First-principles data

HSE06 run on Mg2GeSiP4 (I-4) finished: computed Eg (direct) = 2.099 eV
evGW0@PBEsol run on MgO (Pm-3m) finished: computed Eg (direct) = 6.174 eV; vs measured: MgO (rock-salt, Fm-3m): band gap = 8.0 eV (approximate value)
LDA run on MgBeCd4Se2Te4 (#5), uniaxial ε_[010] = +2%, ε⊥ = 0 finished: computed Eg (direct) = 0.639 eV
HSE06 run on chalcopyrite ZnSnP2 (I-42d), -3% uniaxial strain along [110] finished: computed Eg (direct) = 1.556 eV; vs measured: ZnSnP2 (chalcopyrite, I-42d): band gap = 1.45 eV (300 K, direct, undoped)
r²SCAN+D4 run on CdS (#160) finished: computed Eg (direct) = 1.628 eV; vs measured: CdS (wurtzite, P63mc): band gap = 2.42 eV (at Γ)
evGW0@r²SCAN run on AgLi2LaP2 (P-3m1), -1.5% uniaxial strain along [0001] finished: computed Eg (direct) = 0.713 eV
r²SCAN run on NaAlSnTeSe3 (P1) finished: computed Eg (direct) = 2.277 eV
HSE06+D3(BJ) run on HfSnS3Se (Pm) finished: computed Eg (direct) = 1.507 eV
SOGGA11-X run on Al4PAs3 (#25), uniaxial ε_[001] = -4.5%, ε⊥ = 0 finished: computed Eg (direct) = 3.503 eV
HSE06 run on BeIn2SnAs2P2 (#5), at p = 2 GPa finished: computed Eg (direct) = 1.388 eV
evGW@r²SCAN run on Na2LaBiTeS3 (#6), uniaxial ε_[001] = +1%, ε⊥ = 0 finished: computed Eg (direct) = 3.304 eV
r²SCAN+D3(BJ) run on Cd2Al2Se3Te2 (#164) finished: computed Eg (direct) = 1.467 eV
DD-r²SCANH run on PbMg2S2Se (#36) finished: computed Eg (direct) = 3.368 eV
LDA run on PbCd3Se4 (#8) finished: computed Eg (direct) = 1.337 eV
B3LYP run on B4PAsSb2 (#38), (010) plane strained biaxially by -0.75% finished: computed Eg (direct) = 1.958 eV
evGW0@r²SCAN run on Mg2CdZnTe4 (Pmm2) finished: computed Eg (direct) = 2.811 eV
HSE06 run on BaCu2SnS2Se2 (#5) finished: computed Eg (direct) = 1.935 eV; vs measured: BaCu2SnS2Se2 (P31): band gap = 1.63 eV
HSE03 run on LiTaO3 (#65) finished: computed Eg (direct) = 4.188 eV; vs measured: LiTaO3 (R3c): smallest direct gap = 4.9 eV (298 K)
r²SCAN run on WN2 (#227), (001) plane strained biaxially by +3.6% finished: computed Eg (direct) = 0.726 eV
r²SCAN run on K2Na2SiO4 (#12) finished: computed Eg (direct) = 0.999 eV
HSE06 run on Ca2LaNbO6 (#146) finished: computed Eg (direct) = 5.420 eV
HSE06+D3 run on AgHS (Aem2), +1.5% biaxial strain in the (100) plane, other dimensions held finished: computed Eg (direct) = 3.587 eV, total energy per atom referenced to zero strain = 0.792 meV atom⁻¹, average in-plane normal stress (+ tensile, − compressive) = 0.533 GPa
LDA run on TiSi2O6 (#162) finished: computed Eg (direct) = 2.512 eV
HSE06 run on Mg2Cd3Se3Te2 (#160), uniaxial ε_[0001] = -3.6%, ε⊥ = 0 finished: computed Eg (direct) = 1.358 eV, total energy per atom referenced to zero strain = 9.337 meV atom⁻¹, σ (uniaxial, tension positive) = -2.741 GPa